DFT results

amorphous In-Ga-O with In:Ga = 1:1, In atom (with a share of the trapped electrons; neighbours O at 2.15, 2.19, 2.20, 2.20 and 2.50 Å; nearest metal In at 2.78 Å; 3.6 Å from the defect) at interstitial H (charge -1; as a hydroxyl; nearest metals Ga at 2.5 Å, In at 2.7 Å, Ga at 2.8 Å, In at 3.1 Å and Ga at 3.3 Å) by r2SCAN (remark: such values missed their lab check, which had only other elements; a learned potential made the glass; it may ionize in a larger cell; metals trap two of the electrons, and in HSE06 such forms are almost never as stable as charge +1; includes a lasting rearrangement of the glass) => ¹¹⁵In nuclear quadrupole coupling constant (C_Q) 221 MHz, quadrupole asymmetry parameter η 0.74
monoclinic (P21/c) HfO$_{2}$ where Gd and Si occupy 6.25% and 3.12% of the cation sites and compensating vacancies occupy 1.56% of the O sites, no applied stress, one SQS realization with cell contents Hf$_{29}$Gd$_{2}$SiO$_{63}$ by HSE06 on r2SCAN+rVV10 geometries (remark: not checked against measurements; 4f levels left out) => calculated band gap (counting any defect levels) 5.59 eV
reaction SnCl$_{4}$(OH$_{2}$)(g) → SnCl$_{3}$(OH$_{2}$)(g) + Cl(g) by PBE0-D3(BJ)//ωB97X-D3(BJ) (remark: not checked against measurements) => bond dissociation energy (BDE) at 0 K 3.37 eV
the reaction cyclo[CH2CH2CH2CH2CH2CH]* → cyclo[CH2CH2CH2CH2CHCH]* + H* on Mo(110) by harmonic transition-state theory on RPBE//rev-vdW-DF2 => log10(k$_{1}$/s⁻¹), forward step, T = 200 °C 9.1, log10(k$_{1}$/s⁻¹), forward step, T = 300 °C 9.7, log10(k$_{1}$/s⁻¹), forward step, T = 400 °C 10.2, base-10 logarithm of the per-site reverse rate constant in s⁻¹ at 300 °C and unit coverages 5.2
Mg2Rh [I4/mmm] by PBEsol + Boltzmann transport (remark: the same calculation in r2SCAN missed its lab check) => a-axis electron mean free path at 295 K, ρλ/ρ$_{ph}$ 21.2 nm, electron mean free path λ along c at 295 K, from the ρλ product and the phonon-limited resistivity 21.3 nm, a-axis electron mean free path at 295 K (current-weighted average) 22.5 nm, current-weighted electron MFP along c at 295 K 22.4 nm
SiH$_{4}$ on fluorinated monoclinic HfO$_{2}$(-111) with 18.3 F/nm², coverage 0.76 × 10¹⁴ cm⁻², molecular state by rev-vdW-DF2//r2SCAN+rVV10 (remark: not checked against measurements; the surface is metastable, as it has a lower form) => E$_{ads}$ (negative for stable adsorption) -0.22 eV
bare Ru(0001) surface, reaction [C6H17N2Si]* + HfCp2Cl2 → Cl* + [C6H17N2Si]Hf(C5H5)2Cl* (HfCp2Cl2 = dichlorobis(cyclopentadienyl)hafnium) at a full inhibitor layer of bis(dimethylamino)dimethylsilane (bound by SiMe2(NMe2)2 → SiC6H17N2* + ½ H2; 1.9 per nm²), 1.57 nm² supercell, gas pressure 10 Pa by transition-state theory on optB88-vdW//r2SCAN+rVV10 (remark: not checked against measurements; from a constrained structure, not a true saddle; the true top may be higher; with estimated vibrations) => common logarithm of the forward reaction rate coefficient (per second, from the adsorbed state) at 250 °C -4.9
symmetric [1-10] tilt grain boundary on the (112) plane of C11b MoSi$_{2}$ containing Zn in place of Mo, solute coverage 2.44 atoms/nm² by LAK + Landauer transport (remark: the same calculation in r2SCAN missed its lab check on pure metals' clean boundaries; may not be converged; sensitive to the cell, as the crystal has few channels) => excess specific resistance relative to the clean boundary -9.4 fΩ m², specific resistance (resistance × area) 6.98 fΩ m², R̄ 44.8 %, G/A (Landauer) 0.06420 ×10¹⁵ S/m²
SnH$_{2}$(NH$_{2}$)⁻ + H dissociation channel of electron attachment to an isolated SnH$_{3}$(NH$_{2}$) molecule by r2SCAN-D4//ωB97X-D3(BJ) (remark: not checked against measurements) => reaction threshold energy from thermochemistry at 0 K 1.23 eV
the reaction Rh(CH3NC(CH3)NCH2)(CO)2* → Rh(CO)2* + CH3NC(CH3)NCH2* on Al/Rh-terminated RhAl(110) by rev-vdW-DF2 => Rh–N distance in the transition state, breaking bond 2.48 angstrom, magnitude of the imaginary vibrational wavenumber at the saddle point, slab kept rigid 65 1/cm, q$_{Bader}$(ads) at the TS -1.94 e, E$_{ZPE}$(TS) − E$_{ZPE}$(IS) -0.02 eV
TiSi$_{2}$(111) surface reaction TiBr$_{4}$* → TiBr$_{3}$* + Br* (C54 structure, Si-terminated slab, 17.6 at./nm² of preadsorbed Ti), surface cell area 1.36 nm² by harmonic transition-state theory on r2SCAN+rVV10//rev-vdW-DF2 (remark: the same calculation in rev-vdW-DF2 missed its lab check on clean surfaces' barriers; may include the slab's own magnetism; may be too fast, as any rise to the separated fragments isn't counted) => log10 of the fraction of gas-phase collisions with the surface that lead to reaction at 300 °C 0.0
Ni2Al3 [P-3m1], off-center H on Ni's site by LAK + defect scattering theory (remark: not checked against measurements) => direction-averaged residual resistivity per atomic percent in the dilute limit 11.6 μΩ cm per at.%
nitrogen substituting for oxygen in amorphous gallium zinc oxide with Ga:Zn = 5:1, O site, d(Ga–O) = 1.86, 1.89, 1.98 Å in the defect-free cell, E$_{F}$ = E$_{CBM}$, chemical potentials from ½N$_{2}$ and ½O$_{2}$ by HSE06 (remark: a learned potential made the glass; not checked against measurements, and a related check on crystals missed; a single hole may be bound too weakly; one site in one model; may include the glass's own relaxation) => E^f (q = 0) 4.45 eV
gas-phase oxidative addition MoCp2 + CH4 → MoH(CH3)Cp2 by ωB97M-V//ωB97X-D3(BJ) (remark: this method missed its lab check on activation energies) => TS enthalpy relative to isolated reactants (triplet surface, T = 298 K) 165.5 kJ mol⁻¹
aqueous cleavage of the Si-N bond of SiF3-NHSiH3 (a cluster model of silicon nitride) by acetic acid, microsolvated by 3 extra waters, 1 mol/L etchant, associative route by r2SCAN-D4/SMD//B3LYP-D4 (remark: this method missed its lab check) => relative free energy ΔG of the Si–N bond-breaking transition state TS5 at 25 °C (separated reactants taken as zero) 13.1 kJ mol⁻¹, relative Gibbs energy of the post-reaction complex (25 °C, separated reactants as zero) -30.8 kJ mol⁻¹
AlF$_{3}$ (bulk) [R-3c], etch reaction AlF3(s) + TMEDA(g) → AlF3(TMEDA)(g) (TMEDA = tetramethylethylenediamine) by rev-vdW-DF2//r2SCAN+rVV10 (remark: only r2SCAN+rVV10 has a lab check's verdict) => overall reaction energy per removed atom 0.84 eV
low-density amorphous InGaZnO$_{4}$ (5.24 g/cm³), O atom (bonded to 2 In and 1 Zn; to 3 In and 1 Zn without the defect; 2.11 Å from the defect) at an O vacancy holding one H (charge +1; as H on metal; the missing O was bonded to 2 In and 2 Zn; nearest metals Zn at 1.7 Å, In at 2.3 Å, Zn at 2.4 Å, In at 2.8 Å and Zn at 4.3 Å) by HSE06 on r2SCAN geometries (remark: such values missed their lab check; a learned potential made the glass; includes a lasting rearrangement of the glass) => electric quadrupole coupling constant C_Q of the O-17 nucleus 5.83 MHz
gaseous InCl(NMe2)2, name: chlorobis(dimethylamido)indium by ωB97X-D3(BJ) => zero-point energy 4.487 eV
zinc-blende AlAs [F-43m], interstitial C by r2SCAN with HSE06 band edges (remark: a lower state may be missing; such peaks were too low in GaN) => photoluminescence peak energy for radiative recombination of a conduction-band electron with the defect in charge state +1 1.25 eV
the gas-phase dissociative electron attachment e⁻ + IrH → Ir⁻ + H by ωB97M-V//ωB97X-D3(BJ) (remark: not checked against measurements) => reaction threshold energy from thermochemistry at 0 K 1.63 eV
RhCl$_{2}$* dissociation to RhCl* + Cl* at the (211) surface of rhodium by RPBE//rev-vdW-DF2 (remark: this method puts whole depositions too far uphill) => energy of reaction with all species adsorbed separately -0.51 eV
charge-compensated La-doped tetragonal Hf$_{0.5}$Zr$_{0.5}$O$_{2}$ (P42/nmc) with La on 6.25% of cation sites and vacancies on 1.56% of O sites, epitaxial constraint: polar phase (111), biaxial strain +3%, orientation of lowest energy for this phase, 1 SQS, Hf$_{15}$Zr$_{15}$La$_{2}$O$_{63}$ by r2SCAN+rVV10 (remark: this method missed its lab check; the tetragonal cell is distorted, and is tetragonal only on average) => film energy relative to the polar orthorhombic phase (Pca2_1) film 5.5 meV per formula unit
Al substituting for Ru at the Σ3 (112)[1-10] symmetric tilt grain boundary in CsCl-type RuAl, solute coverage 2.29 atoms/nm² by LAK + Landauer transport (remark: the same calculation in r2SCAN missed its lab check on pure metals' clean boundaries; the solute changed the boundary's structure; may not be converged) => excess specific resistance relative to the clean boundary 0.508 fΩ m², specific resistance (resistance × area) 1.20 fΩ m², R̄ 62.2 %, G/A (Landauer) 0.5161 ×10¹⁵ S/m²
amorphous In-Ga-O with In:Ga = 3:1, In atom (neighbours O at 2.07, 2.14, 2.20, 2.21 and 2.27 Å; H at 1.83 Å; nearest metal In at 3.04 Å; 1.83 Å from the defect) at an O vacancy holding two H (charge 0; as two H on metals; the missing O was bonded to 3 In; nearest metals In at 1.9 Å, In at 2.1 Å, In at 2.1 Å, In at 3.7 Å and In at 3.7 Å) by LAK on r2SCAN geometries (remark: such values missed their lab check, which had only other elements; a learned potential made the glass) => ¹¹⁵In nuclear quadrupole coupling constant (C_Q) -213 MHz, quadrupole asymmetry parameter η 0.58